compound & case & functional & remark & IP [eV] \\
\hline
PtSnS₂Se₂ & two-dimensional crystal, both in-plane lattice constants changed by +2.4% & HSEsol & doubtful & 6.74 \\
indium(II) sulfide & two-dimensional crystal & PBEsol & - & 6.36 \\
In5GaTe2Se4 & sheet & HSE06+D3(BJ) & doubtful & 6.02 \\
CaZnCl4 & sheet, +0.75% biaxial strain in its plane & revPBE+D3 & - & 7.84 \\
GaBiSeTe₂ & two-dimensional crystal, in the BiSbSeTe₂ lattice & LDA & - & 5.47 \\
BiSbSeTe2 & sheet & PBE & doubtful & 5.18 \\
InYTe₂Cl₂ & two-dimensional crystal, both in-plane lattice constants changed by +2.4% & revPBE & doubtful & 5.85 \\
gallium(II) selenide & two-dimensional crystal, both in-plane lattice constants changed by +2% & PBEsol & - & 5.76 \\
NbReS4 & sheet & r2SCAN & - & 5.96 \\
lead monoxide & two-dimensional crystal, in-plane uniaxial ε = -1.2%, ⊥ shortest lattice translation & HSE03 & - & 5.33 \\
SnSSe & two-dimensional crystal, -1.2% uniaxial strain along the shortest lattice vector & r2SCAN & doubtful & 6.59 \\
ordered Hf₀.₇₅Ti₀.₂₅Se₂ & two-dimensional crystal, ΔL/L0 = +1% along the in-plane direction orthogonal to a shortest lattice vector, other dimensions clamped & rev-vdW-DF2 & - & 5.59 \\
AsSbSTe2 & sheet, +1% biaxial strain in its plane & PBE0@PBE & - & 5.63 \\
ordered WS₀.₅Se₁.₅ & two-dimensional crystal, in-plane uniaxial ε = +1%, ⊥ shortest lattice translation & SCAN & doubtful & 5.31 \\
zinc dichloride & two-dimensional crystal & PBE & - & 7.89 \\
Ga4Se3S & sheet & PBEsol & doubtful & 5.98 \\